Computed values

With rVV10, we obtain for substitutional niobium on the molybdenum site (Nb_{Mo}) in MoPt2Cu [P4/mmm] (on 1 of 8 sublattice sites) a density of electronic states g(E) within roughly 0.4 eV on either side of the Fermi level of 0.599 states/eV per atom.
Calculations on the (101) facet of AuAgIn4 [P4/mmm] (15.1 Å slab) with HSE06 yield a density of electronic states g(E) within roughly 0.2 eV on either side of the Fermi level of 0.370 states/eV per atom.
With PBEsol, we obtain for ZrVCo4 [F-43m] (remark: doubtful) a density of electronic states g(E) within roughly 0.4 eV on either side of the Fermi level of 1.588 states/eV per atom, a spin polarization around the Fermi energy of -25.36 % and a largest local spin magnetic moment μ_spin of 0.807 Bohr magnetons.
With r2SCAN, we obtain for the (010) facet of NbRu3Ni2Al4 [Amm2] (6.3 Å slab) a nearest-neighbor distance averaged over all atoms of 2.528 Å, a film thickness measured between the outermost atomic centers of 4.416 Å and a shortest interatomic distance d_min of 2.459 Å.
Calculations on Pt substituting for Cu in YbPdCu4 [F-43m] (1 in 16) with AM05 yield a density of electronic states g(E) within roughly 0.4 eV on either side of the Fermi level of 0.286 states/eV per atom.
Calculations on a two-dimensional (2D) nanosheet of Sn2Te3 [R-3m] (1L) with rVV10 yield a heat of formation of -0.1 eV per atom.
Calculations on the (100) surface of SrAu2ZnGa [I-4m2] (12.9 Å film) with TASK yield a density of electronic states g(E) within roughly 0.2 eV on either side of the Fermi level of 0.374 states/eV per atom.
With HSE06, we obtain for a neutral iron interstitial (Fe_{i}) in Na4FeO3 [Cc] (48-atom supercell) (remark: doubtful) a theoretical maximum bandgap in the neighbourhood of the Fermi energy of 0.750 eV.
Calculations on substitutional arsenic on the silicon site (As_{Si}) (site 3 of 4) in Pt3Ni3Ge2Si4 [Pmm2] (on 1 of 16 sublattice sites) with BEEF-vdW yield a density of electronic states g(E) within roughly 0.4 eV on either side of the Fermi level of 0.320 states/eV per atom.
With HSE06, we obtain for Te substituting for As (site 2 of 2) in In2Al3As4Sb [I-4m2] (1 in 12) (remark: doubtful: it includes the strain energy of another functional's geometry) a ΔE_sub of 1.2 eV.
Calculations on the (010) surface of Mg2AgInSe4 [Cm] (10.6 Å film) with r2SCAN yield a theoretical direct band gap of 1.386 eV.
Calculations on the (110) facet of In2Te [C2/m] (12.4 Å slab) with PBEsol+D3(BJ) yield a workfunction of 4.2 eV.